DFT results

crystal, system, functional, remark, O Bader charge (ground state) [e], "Bader charge on core-ionised O, counting the hole's positive charge [e]"
(101) face of alpha-cristobalite SiO2 carrying 4.9 hydroxyls per square nanometre as single silanols, "surface O atom (bonded to Si, and to Al of the adsorbate; 0.3 Å below the adsorbate-free surface's top heavy atom) beside the adsorbed product of the step O-AlMe2* + H → O-AlMe(CH2)* + H2 (earlier: AlMe3 monomer binds at O-H and loses Me as CH4), θ = 0.61 nm⁻²", r2SCAN on r2SCAN+rVV10 geometries, the product may have lower forms, -1.63, -0.90